Relaxed structures from a DFT study of N on O's site near the interface of amorphous Al2O3 on amorphous In3GaZn2O8

They can include metastable forms and reference structures, such as a clean host or a free molecule. Learned potentials proposed many of the starting structures, and made any amorphous part.

A periodic cell (Al52Ga10In30NO157Zn20, charge +1), relaxed in r2SCAN:
270
Lattice="11 0 0 0 11 0 0 0 26.1985" pbc="T T T"
O 0.358 10.132 0.213
In 8.293 3.501 0.325
O 7.522 9.457 0.262
In 2.53 3.761 0.608
O 5.566 7.119 0.615
Zn 6.879 0.206 0.84
Zn 3.558 0.382 0.775
O 9.251 5.183 0.991
Ga 5.729 5.23 1.055
In 3.492 7.456 1.1
In 9.381 9.148 1.119
O 5.956 3.18 1.167
O 1.341 7.776 1.193
O 3.847 5.214 1.42
In 0.094 6.077 1.426
Zn 0.032 2.5 1.59
O 9.169 2.266 1.732
O 3.269 9.709 1.727
O 3.281 2.075 1.921
Zn 1.333 9.746 1.962
O 1.033 4.021 2.288
O 9.396 7.511 2.44
O 5.824 0.122 2.472
O 0.85 0.842 2.557
O 8.82 10.561 2.59
Zn 8.446 5.721 2.674
In 5.307 2.141 2.825
O 6.519 5.619 2.772
O 3.956 7.281 3.166
Zn 4.099 5.205 3.409
Ga 10.317 0.162 3.467
Ga 2.323 1.583 3.47
Zn 8.834 2.764 3.541
In 4.298 9.514 3.539
O 0.539 6.556 3.634
O 0.194 9.48 3.633
O 7.136 1.984 3.973
O 9.415 4.537 4.022
Ga 10.149 7.762 4.142
O 4.682 3.556 4.248
Zn 2.296 7.168 4.238
O 6.149 8.939 4.203
In 7.258 10.713 4.177
O 3.553 0.431 4.276
In 0.625 4.477 4.322
O 10.009 1.518 4.625
In 6.402 6.905 4.556
O 2.637 5.343 4.832
O 1.754 2.609 4.897
O 8.521 7.165 5.071
O 2.914 8.784 5.151
Zn 1.149 9.547 5.351
O 8.803 10.146 5.643
In 6.315 2.891 5.668
O 6.82 5.014 5.709
O 10.84 8.14 5.936
O 6.326 0.483 6.013
Zn 4.298 0.503 6.059
In 3.179 3.907 6.14
In 8.93 5.039 6.064
O 0.066 4.868 6.317
O 5.223 7.041 6.32
In 9.16 1.046 6.485
Zn 1.185 1.633 6.528
O 4.505 2.379 6.635
O 8.161 2.972 6.757
O 1.153 10.707 6.84
In 8.833 8.422 6.928
Zn 0.397 6.582 7.077
In 3.79 8.269 7.067
Zn 5.86 5.548 7.338
O 10.648 1.907 7.59
O 4.272 10.292 7.622
O 2.104 2.922 7.711
O 9.356 6.461 7.675
N 1.745 7.764 7.859
In 6.396 10.749 8.032
O 4.191 4.761 8.096
O 7.206 8.763 8.229
Ga 0.938 9.505 8.216
O 8.334 0.569 8.368
In 3.987 2.607 8.709
O 10.156 9.236 8.82
O 5.94 1.739 8.892
In 7.783 2.776 8.86
O 6.853 4.839 8.914
In 0.391 3.102 9.101
Zn 8.644 5.628 9.263
O 4.1 8.03 9.263
O 9.454 3.878 9.676
Zn 2.365 7.316 9.686
O 1.707 9.814 9.87
In 3.835 10.136 9.867
O 3.241 1.161 10.027
In 9.345 0.081 10.098
In 4.951 5.198 10.07
O 5.941 10.289 10.204
Ga 10.276 8.096 10.333
In 6.797 8.35 10.263
O 1.882 3.749 10.392
O 10.802 1.477 10.453
O 0.665 6.913 10.528
O 8.655 7.181 10.495
Zn 1.444 0.547 10.698
O 4.687 3.266 10.725
Zn 5.973 1.583 10.898
O 7.968 1.631 10.851
O 3.244 6.288 11.068
O 6.073 6.543 11.165
O 9.888 9.531 11.517
Ga 3.064 2.725 11.56
In 9.296 2.879 11.824
In 1.477 5.284 11.867
O 3.724 9.546 12.017
Zn 8.017 6.286 12.174
In 4.523 7.518 12.277
O 2.113 1.315 12.356
O 10.845 4.043 12.399
O 6.329 8.686 12.532
O 7.958 4.448 12.558
O 5.27 1.284 12.675
O 2.949 4.074 12.844
Zn 5.462 10.403 12.795
O 10.03 1.408 13.325
Ga 9.927 8.981 13.297
O 8.698 7.576 13.483
Ga 0.849 1.434 13.641
In 2.447 9.456 13.648
O 0.622 8.355 13.704
O 0.934 5.654 14.01
O 3.455 7.529 13.987
Al 10.956 4.221 14.134
Ga 5.87 2.081 14.194
O 5.687 3.922 14.23
Al 7.545 4.198 14.264
Zn 3.855 4.507 14.386
O 7.684 2.398 14.475
In 7.132 8.514 14.549
O 1.296 10.927 14.587
O 0.933 2.895 14.746
O 6.288 10.422 14.653
O 9.395 9.92 14.814
Al 0.74 7.08 14.941
O 9.428 4.511 14.963
In 9.132 1.08 15.226
O 7.278 5.706 15.321
O 3.055 9.377 15.709
O 10.198 7.244 15.843
O 5.22 1.572 15.907
O 4.049 5.771 15.911
Al 8.964 5.954 15.934
Al 3.648 7.636 15.85
O 5.626 7.684 15.913
O 1.921 6.889 16.202
Al 6.112 0.058 16.27
O 2.996 3.533 16.288
Al 9.755 8.951 16.305
Al 1.814 10.512 16.284
Al 5.778 5.848 16.375
Al 1.215 2.649 16.515
O 8.069 8.469 16.608
O 10.376 2.068 16.698
Al 2.363 5.199 16.698
O 7.794 0.391 16.78
O 2.039 1.14 16.879
O 0.269 9.711 16.945
Al 4.527 2.867 16.952
O 0.626 4.321 17.057
O 5.736 4.173 17.209
Al 9.765 3.569 17.442
O 5.479 9.848 17.386
O 8.87 5.141 17.501
Al 6.53 8.282 17.478
O 8.028 2.867 17.853
O 3.851 7.757 17.856
O 6.613 6.413 17.952
Al 7.257 4.445 18.115
O 2.574 10.25 18.21
Al 7.893 1.206 18.349
O 4.189 2.024 18.444
O 2.531 5.315 18.449
Al 4.079 9.409 18.353
Al 2.519 1.129 18.714
Al 0.814 9.618 18.686
O 1.406 2.579 18.807
Al 2.704 6.973 18.948
Al 1.097 4.382 19.097
O 6.45 0.595 19.187
O 10.169 3.497 19.232
O 1.311 7.997 19.167
O 6.813 8.562 19.238
O 10.138 9.096 19.3
O 9.309 0.876 19.371
O 0.015 5.749 19.495
O 0.778 0.214 19.569
Al 10.867 1.852 19.552
Al 7.196 6.83 19.682
O 7.484 4.75 19.872
Al 10.649 7.444 19.936
Al 5.044 1.544 19.953
Al 9.41 5.05 20.023
O 8.901 6.822 20.057
O 4.513 9.375 20.146
Al 6.362 9.998 20.307
Al 9.455 10.355 20.287
O 3.337 0.88 20.398
O 3.424 6.797 20.542
O 5.877 2.852 20.939
O 1.836 4.316 20.89
O 5.914 6.412 20.86
O 7.95 10.216 21.101
O 0.415 1.917 21.289
Al 6.095 4.662 21.302
Al 4.806 7.78 21.297
O 5.538 0.374 21.414
Al 0.926 0.203 21.479
Al 3.765 10.485 21.503
Al 2.934 5.507 21.629
O 0.137 7.437 21.649
O 2.049 9.837 21.565
O 9.76 4.677 21.73
O 10.388 10.414 21.762
O 6.151 8.785 21.969
Al 1.373 3.103 22.088
O 4.348 4.581 22.195
Al 6.42 1.714 22.264
Al 1.687 8.165 22.41
Al 0.137 5.773 22.573
O 3.617 8.297 22.588
O 8.112 2.165 22.69
Al 7.551 9.518 22.671
O 7.145 4.797 22.815
O 1.916 6.329 22.801
Al 8.706 3.895 22.916
O 2.767 2.401 22.976
O 0.683 4.075 23.323
O 3.942 10.906 23.329
O 0.981 0.431 23.457
Al 4.119 3.409 23.511
O 8.981 8.871 23.493
Al 10.449 9.995 23.458
O 7.018 10.997 23.643
O 5.56 2.377 23.686
Al 2.618 0.88 23.895
O 0.737 8.81 23.889
O 10.1 5.958 23.99
O 5.005 6.416 24.068
Al 8.346 1.246 24.241
Al 6.545 5.721 24.234
Al 4.113 7.868 24.212
Al 5.363 10.753 24.383
Al 9.282 7.382 24.489
O 9.784 0.295 24.585
O 9.274 3.487 24.563
O 7.566 7.067 24.843
O 5.356 9.051 24.83
Al 10.968 4.08 24.918
O 3.986 3.398 25.29
Al 0.47 0.706 25.367
O 2.796 8.037 25.359
O 2.296 0.755 25.58
Al 5.655 2.587 25.607
O 6.561 4.559 25.573
O 7.422 1.754 25.667
Al 1.005 8.449 25.657
O 5.149 0.748 25.843
O 0.353 2.454 25.828
Al 6.537 8.167 25.823
O 10.238 7.841 25.891
O 1.03 5.036 25.988

A periodic cell (Al52Ga10In30NO157Zn20, charge +4, net moment 1 μB), relaxed in r2SCAN:
270
Lattice="11 0 0 0 11 0 0 0 26.1985" pbc="T T T"
O 0.321 10.061 0.231
O 7.542 9.37 0.276
In 8.283 3.31 0.378
In 2.586 3.8 0.553
Zn 6.784 0.106 0.688
Zn 3.496 0.395 0.704
O 5.618 7.118 0.681
O 9.247 4.998 0.944
Ga 5.799 5.223 1.044
In 9.429 9.087 0.993
In 0.045 6.042 1.064
In 3.522 7.431 1.085
O 6.02 3.081 1.219
O 1.352 7.71 1.208
O 3.915 5.208 1.405
Zn 0.019 2.657 1.586
O 3.269 9.737 1.702
O 3.296 2.133 1.849
O 9.204 2.147 1.907
Zn 1.357 9.666 1.94
O 0.964 4.272 2.232
O 9.656 7.339 2.303
O 5.927 10.99 2.444
O 0.873 0.92 2.474
Zn 8.581 5.558 2.662
O 8.968 10.296 2.714
O 6.652 5.636 2.757
In 5.299 2.017 2.852
O 3.958 7.328 3.147
Ga 10.403 0.243 3.366
Ga 2.351 1.614 3.375
Zn 4.147 5.261 3.374
In 4.33 9.533 3.482
Zn 8.8 2.678 3.69
O 0.318 9.555 3.709
Ga 10.184 7.987 3.936
In 7.333 10.57 4.045
O 3.714 0.563 4.12
O 9.449 4.48 4.093
O 7.079 1.783 4.18
O 4.771 3.616 4.188
In 0.646 4.606 4.289
In 6.619 6.918 4.487
O 6.032 8.993 4.548
O 0.549 6.912 4.578
Zn 2.577 7.196 4.564
O 10.05 1.4 4.724
O 1.765 2.683 4.757
O 2.668 5.301 4.757
O 8.623 7.814 4.913
O 3.205 8.859 5.295
Zn 1.398 9.566 5.369
In 6.293 3.125 5.591
O 7.111 5.106 5.666
O 5.142 6.695 6.004
Zn 3.732 0.488 6.098
In 3.213 3.85 6.076
O 7.984 10.482 6.066
Zn 1.126 1.694 6.315
O 0.157 4.733 6.341
In 9.083 4.758 6.281
O 4.577 2.252 6.517
In 9.149 1.086 6.587
Zn 0.136 6.764 6.557
O 10.993 8.924 6.641
O 1.912 10.932 6.605
O 8.092 2.885 6.73
In 4.797 8.492 6.833
In 8.801 8.633 6.945
Zn 5.958 5.532 7.302
O 9.364 6.617 7.433
O 4.696 10.476 7.439
O 2.063 2.881 7.637
N 1.991 6.834 7.561
O 10.893 1.035 7.688
O 4.267 4.617 7.938
O 6.919 8.67 7.89
Ga 0.523 10.212 7.975
In 6.575 10.85 8.252
O 2.076 6.088 8.425
O 8.356 0.811 8.538
In 3.982 2.505 8.625
O 6.973 4.95 8.805
In 7.748 2.942 8.938
O 9.604 3.982 8.945
O 4.399 8.021 8.925
O 9.839 9.499 8.944
O 5.95 1.817 8.96
In 0.431 3 9.058
Zn 8.76 5.755 9.115
O 1.63 9.754 9.418
In 3.874 9.997 9.599
O 3.286 0.95 9.791
In 4.37 5.341 9.933
In 6.405 8.073 9.89
O 5.989 10.131 10.23
In 9.288 0.263 10.33
O 10.944 1.438 10.403
O 1.783 3.896 10.358
O 8.362 7.232 10.35
Ga 9.909 8.276 10.368
Zn 1.592 0.502 10.607
O 4.464 3.341 10.637
Zn 1.872 8.147 10.583
O 0.259 7.116 10.731
Zn 5.853 1.873 10.947
O 7.919 1.894 10.914
O 2.919 6.495 10.975
O 5.772 6.423 11.059
Ga 2.888 2.981 11.614
O 9.706 9.648 11.633
O 3.189 9.257 11.665
In 1.207 5.413 11.829
Zn 7.79 6.414 12.114
O 2.128 1.431 12.263
In 4.347 7.39 12.303
In 8.977 2.872 12.357
O 10.682 3.989 12.409
O 5.321 1.205 12.64
O 7.759 4.602 12.619
O 6.05 8.55 12.654
Zn 5.738 10.386 12.653
O 2.86 4.345 12.815
O 10.006 1.277 13.326
O 8.572 7.63 13.443
Ga 9.845 9.003 13.366
Ga 0.838 1.459 13.567
In 2.421 9.452 13.644
O 0.555 8.411 13.727
O 0.758 5.727 13.947
O 3.33 7.538 14.015
Ga 5.852 2.004 14.2
Al 10.877 4.259 14.151
O 7.708 2.421 14.295
O 5.584 3.835 14.279
Al 7.377 4.274 14.314
Zn 3.758 4.473 14.426
O 1.347 10.987 14.526
In 7.014 8.468 14.592
O 6.359 10.475 14.626
O 0.875 2.913 14.689
Al 0.663 7.119 14.945
O 9.359 9.928 14.887
O 9.332 4.512 14.981
In 9.104 1.038 15.266
O 7.178 5.734 15.37
O 3.021 9.389 15.703
O 10.118 7.254 15.841
O 5.215 1.553 15.908
O 3.975 5.778 15.924
Al 3.566 7.638 15.877
Al 8.887 5.969 15.962
O 5.537 7.689 15.954
O 2.951 3.529 16.244
O 1.84 6.881 16.198
Al 6.095 0.034 16.272
Al 1.78 10.528 16.258
Al 5.68 5.864 16.441
Al 9.692 8.945 16.36
Al 1.163 2.65 16.469
O 7.998 8.447 16.623
O 10.332 2.075 16.666
Al 2.295 5.197 16.697
O 7.76 0.398 16.795
O 1.992 1.152 16.851
Al 4.483 2.86 16.932
O 0.244 9.709 16.915
O 0.576 4.319 17.006
O 5.675 4.172 17.218
Al 9.717 3.575 17.42
O 5.438 9.844 17.389
O 8.818 5.15 17.524
Al 6.471 8.275 17.509
O 7.978 2.87 17.821
O 3.779 7.757 17.857
O 6.545 6.408 17.986
Al 7.2 4.441 18.122
O 2.532 10.26 18.189
Al 4.027 9.409 18.349
Al 7.841 1.22 18.361
O 4.136 2.015 18.419
O 2.479 5.301 18.441
Al 2.472 1.129 18.683
Al 0.775 9.602 18.653
O 1.355 2.569 18.789
Al 2.647 6.958 18.953
Al 1.059 4.364 19.101
O 6.4 0.6 19.19
O 10.126 3.486 19.206
O 1.267 7.996 19.183
O 10.08 9.074 19.243
O 6.76 8.554 19.259
O 9.262 0.87 19.36
O 0.722 0.187 19.538
Al 10.819 1.838 19.53
O 10.982 5.735 19.495
Al 7.153 6.824 19.701
Al 4.985 1.546 19.934
O 7.436 4.731 19.878
Al 10.604 7.432 19.932
Al 9.365 5.039 19.991
O 8.86 6.809 20.055
O 4.465 9.367 20.144
Al 9.409 10.333 20.249
Al 6.316 9.999 20.306
O 3.278 0.882 20.383
O 3.384 6.775 20.537
O 5.812 2.843 20.932
O 1.826 4.281 20.871
O 5.88 6.402 20.887
O 7.912 10.2 21.086
O 0.384 1.873 21.262
Al 6.059 4.647 21.295
Al 4.765 7.774 21.28
Al 0.888 0.157 21.418
O 5.48 0.361 21.408
Al 3.724 10.492 21.475
Al 2.909 5.479 21.624
O 2.026 9.809 21.564
O 9.713 4.653 21.696
O 0.087 7.402 21.656
O 10.356 10.362 21.723
Al 1.374 3.042 22.038
O 6.101 8.782 21.986
Al 6.389 1.691 22.227
O 4.325 4.578 22.225
Al 1.661 8.114 22.386
Al 0.102 5.697 22.531
O 8.085 2.116 22.607
O 3.579 8.216 22.598
Al 7.532 9.493 22.653
O 7.111 4.747 22.817
O 1.862 6.271 22.793
Al 8.669 3.84 22.859
O 2.751 2.356 22.97
O 0.622 3.976 23.258
O 3.89 10.855 23.324
Al 10.434 9.964 23.419
O 0.912 0.398 23.452
Al 4.111 3.359 23.491
O 8.966 8.819 23.477
O 7.01 10.968 23.633
O 5.558 2.331 23.683
Al 2.557 0.829 23.866
O 0.731 8.785 23.876
O 10.065 5.825 23.985
Al 8.36 1.264 24.189
Al 6.54 5.647 24.248
O 5.012 6.389 24.201
Al 4.116 7.843 24.207
Al 5.344 10.726 24.323
Al 9.281 7.301 24.403
O 9.2 3.325 24.51
O 9.739 0.227 24.59
Al 10.899 3.963 24.831
O 7.586 6.99 24.845
O 5.356 9.032 24.836
Al 0.398 0.68 25.348
O 4.006 3.364 25.279
O 2.805 8.022 25.372
O 2.215 0.75 25.56
Al 5.657 2.56 25.597
O 6.561 4.479 25.601
Al 1.038 8.425 25.613
O 7.411 1.659 25.661
O 5.117 0.707 25.819
O 1.064 4.918 25.824
O 10.287 7.712 25.821
Al 6.539 8.102 25.781
O 0.21 2.402 25.854

A periodic cell (Al52Ga10In30NO157Zn20, charge +4, net moment 1 μB), relaxed in r2SCAN:
270
Lattice="11 0 0 0 11 0 0 0 26.1985" pbc="T T T"
O 0.323 10.063 0.234
O 7.546 9.37 0.281
In 8.288 3.315 0.372
In 2.589 3.802 0.552
Zn 6.786 0.107 0.69
Zn 3.497 0.398 0.704
O 5.621 7.12 0.681
O 9.246 5.007 0.942
Ga 5.802 5.226 1.042
In 9.432 9.085 1.004
In 0.049 6.043 1.065
In 3.526 7.437 1.087
O 6.022 3.086 1.217
O 1.356 7.711 1.209
O 3.917 5.212 1.403
Zn 0.021 2.662 1.586
O 3.271 9.74 1.705
O 3.298 2.136 1.85
O 9.204 2.156 1.904
Zn 1.359 9.667 1.941
O 0.963 4.279 2.235
O 9.671 7.338 2.317
O 5.929 10.995 2.447
O 0.873 0.926 2.476
Zn 8.584 5.563 2.661
O 8.968 10.303 2.718
In 5.304 2.021 2.85
O 6.655 5.643 2.757
O 3.963 7.335 3.152
Ga 10.406 0.244 3.368
Ga 2.353 1.62 3.376
Zn 4.15 5.259 3.369
In 4.327 9.535 3.489
Zn 8.802 2.683 3.688
O 0.322 9.556 3.709
Ga 10.193 7.986 3.955
O 3.707 0.559 4.122
O 9.453 4.485 4.093
In 7.334 10.577 4.05
O 7.083 1.787 4.185
O 4.781 3.617 4.181
In 0.649 4.616 4.293
In 6.618 6.926 4.484
O 0.558 6.922 4.62
Zn 2.594 7.191 4.585
O 6.03 9.004 4.558
O 10.049 1.403 4.725
O 2.676 5.298 4.746
O 1.765 2.69 4.756
O 8.619 7.829 4.914
O 3.207 8.852 5.32
Zn 1.4 9.565 5.369
In 6.291 3.132 5.592
O 7.116 5.114 5.666
O 5.145 6.706 6.005
Zn 3.727 0.498 6.098
In 3.202 3.866 6.091
O 7.974 10.495 6.08
Zn 1.125 1.699 6.306
O 0.164 4.743 6.344
In 9.092 4.768 6.274
O 4.571 2.262 6.511
In 9.148 1.099 6.588
Zn 0.163 6.778 6.606
O 10.993 8.927 6.638
O 1.907 10.937 6.599
O 8.089 2.899 6.735
In 4.819 8.506 6.838
In 8.804 8.637 6.949
Zn 5.975 5.543 7.293
O 9.352 6.616 7.436
O 4.697 10.491 7.439
O 2.065 2.87 7.639
O 10.894 1.046 7.686
O 4.293 4.619 7.928
O 6.918 8.671 7.89
Ga 0.526 10.218 7.971
N 1.609 6.767 8.183
In 6.585 10.862 8.23
O 2.049 5.729 8.388
O 8.363 0.82 8.54
In 3.979 2.504 8.622
O 6.943 4.959 8.838
O 5.95 1.823 8.949
In 7.745 2.946 8.945
O 4.393 8.038 8.928
O 9.843 9.498 8.94
O 9.598 3.985 8.95
In 0.417 2.969 9.058
Zn 8.75 5.758 9.12
O 1.633 9.777 9.414
In 3.887 10.021 9.607
O 3.287 0.967 9.815
In 4.471 5.326 9.934
In 6.422 8.103 9.903
O 6.005 10.157 10.214
In 9.275 0.252 10.337
O 8.379 7.244 10.349
O 10.933 1.42 10.41
O 1.758 3.868 10.363
Zn 1.944 8.082 10.429
Ga 9.94 8.271 10.362
Zn 1.583 0.48 10.618
O 4.471 3.335 10.634
O 0.29 7.098 10.684
Zn 5.85 1.847 10.941
O 7.912 1.888 10.918
O 2.961 6.455 10.949
O 5.812 6.449 11.077
Ga 2.889 2.963 11.602
O 3.185 9.235 11.639
O 9.721 9.638 11.629
In 1.228 5.405 11.828
Zn 7.792 6.412 12.107
O 2.123 1.418 12.263
In 4.341 7.4 12.289
In 8.978 2.872 12.353
O 10.679 3.994 12.406
O 5.306 1.217 12.647
O 7.758 4.599 12.613
O 6.036 8.573 12.655
Zn 5.713 10.401 12.694
O 2.856 4.32 12.812
O 9.999 1.275 13.325
O 8.562 7.631 13.438
Ga 9.839 9 13.365
Ga 0.833 1.453 13.565
In 2.404 9.436 13.619
O 0.544 8.399 13.725
O 0.769 5.72 13.947
O 3.323 7.527 14.004
Al 10.877 4.258 14.147
Ga 5.848 2.018 14.203
O 7.705 2.425 14.296
O 5.584 3.848 14.278
Al 7.38 4.279 14.311
Zn 3.754 4.479 14.42
O 1.337 10.974 14.515
In 7.008 8.467 14.591
O 6.362 10.477 14.635
O 0.868 2.907 14.689
Al 0.661 7.112 14.944
O 9.354 9.927 14.885
O 9.33 4.516 14.975
In 9.1 1.038 15.265
O 7.177 5.736 15.37
O 3.016 9.384 15.685
O 10.115 7.252 15.839
O 5.214 1.558 15.908
O 3.972 5.777 15.92
Al 3.562 7.637 15.868
Al 8.885 5.968 15.961
O 5.534 7.689 15.951
O 2.946 3.527 16.243
O 1.838 6.88 16.198
Al 1.778 10.522 16.244
Al 6.093 0.039 16.278
Al 5.677 5.864 16.438
Al 9.689 8.944 16.357
Al 1.159 2.647 16.469
O 7.996 8.447 16.622
O 10.328 2.074 16.667
Al 2.292 5.195 16.695
O 7.759 0.399 16.799
O 1.988 1.146 16.843
Al 4.478 2.862 16.933
O 0.243 9.706 16.91
O 0.573 4.318 17.006
O 5.671 4.173 17.219
Al 9.716 3.574 17.422
O 5.436 9.845 17.389
O 8.817 5.149 17.523
Al 6.468 8.275 17.507
O 7.976 2.871 17.825
O 3.778 7.756 17.854
O 6.543 6.408 17.984
Al 7.198 4.442 18.122
O 2.532 10.257 18.183
Al 4.026 9.407 18.349
Al 7.841 1.221 18.363
O 4.133 2.012 18.417
O 2.478 5.3 18.439
Al 0.775 9.6 18.647
Al 2.469 1.124 18.677
O 1.354 2.566 18.782
Al 2.647 6.957 18.949
Al 1.058 4.362 19.099
O 6.399 0.599 19.19
O 10.126 3.486 19.208
O 1.267 7.995 19.18
O 10.08 9.074 19.242
O 6.759 8.554 19.257
O 9.262 0.869 19.362
O 0.724 0.186 19.534
Al 10.82 1.837 19.527
O 10.982 5.734 19.496
Al 7.153 6.825 19.699
Al 4.982 1.545 19.932
O 7.435 4.732 19.878
Al 10.604 7.432 19.93
Al 9.365 5.039 19.992
O 8.86 6.81 20.053
O 4.465 9.366 20.144
Al 9.409 10.331 20.249
Al 6.316 9.999 20.305
O 3.277 0.88 20.381
O 3.384 6.775 20.534
O 5.811 2.844 20.93
O 1.828 4.278 20.868
O 5.88 6.402 20.886
O 7.912 10.199 21.086
O 0.387 1.871 21.259
Al 6.059 4.648 21.293
Al 4.764 7.773 21.279
Al 0.89 0.156 21.413
O 5.479 0.361 21.409
Al 3.724 10.491 21.475
Al 2.909 5.478 21.62
O 2.027 9.808 21.564
O 9.711 4.655 21.698
O 0.087 7.403 21.655
O 10.358 10.362 21.722
Al 1.376 3.041 22.036
O 6.101 8.781 21.985
Al 6.387 1.693 22.224
O 4.325 4.578 22.223
Al 1.662 8.113 22.386
Al 0.103 5.699 22.529
O 8.084 2.114 22.61
O 3.579 8.215 22.598
Al 7.533 9.491 22.652
O 7.11 4.746 22.815
O 1.863 6.27 22.79
Al 8.667 3.838 22.859
O 2.751 2.355 22.97
O 0.623 3.977 23.255
O 3.89 10.855 23.325
Al 10.438 9.966 23.419
O 0.912 0.397 23.453
Al 4.111 3.359 23.49
O 8.969 8.82 23.477
O 7.011 10.964 23.634
O 5.558 2.33 23.682
Al 2.557 0.829 23.867
O 0.731 8.784 23.877
O 10.074 5.831 23.988
Al 8.355 1.255 24.188
Al 6.542 5.65 24.246
O 5.014 6.389 24.201
Al 4.118 7.844 24.207
Al 5.343 10.727 24.324
Al 9.284 7.304 24.405
O 9.201 3.335 24.51
O 9.74 0.227 24.59
Al 10.902 3.969 24.828
O 7.588 6.992 24.843
O 5.359 9.033 24.837
Al 0.397 0.682 25.349
O 4.008 3.366 25.279
O 2.808 8.026 25.374
O 2.215 0.753 25.561
Al 5.66 2.561 25.596
O 6.564 4.481 25.599
Al 1.039 8.427 25.614
O 7.413 1.661 25.66
O 5.12 0.708 25.821
O 1.068 4.919 25.824
O 10.287 7.715 25.827
Al 6.543 8.104 25.781
O 0.209 2.405 25.854
